Calculated properties

r2SCAN with HSE06 band edges run on moganite (SiO2), H in an interstitial position (H_i), in the growth that favours it most finished: formation energy for EF in the middle of the band gap = 1.82 eV